Q: What does DFT (PBE) give for the (11-20) surface of MgBeO2 in P3m1 (7.5 Å film) (remark: doubtful: it includes the strain energy of another functional's geometry)?
A: The surface energy is 0.59 J/m2.

Q: What does MACE-MPA-0 (machine-learned potential) give for a neutral W vacancy defect in NbWS₄ in #59 (24-atom cell, from the pure elements) (remark: doubtful: it includes the strain energy of another functional's geometry)?
A: The defect formation energy is 4.73 eV.

Task: estimate the AM05 result for neutral antisite Ta on the Hf sublattice in HfTa₂C₃ in #164 (24-atom cell, from the pure elements) (remark: doubtful: it includes the strain energy of another functional's geometry).
Answer: defect formation energy 0.86 eV

Q: What does MACE-MPA-0 (machine-learned potential) give for a neutral As vacancy in Ba4As3 in I-43d (28-atom cell, As-rich)?
A: The defect formation energy is 0.37 eV.